- ordered Sn1.5Si0.5Pb3 (R3m): LDA calculated energy band gap 0.00 eV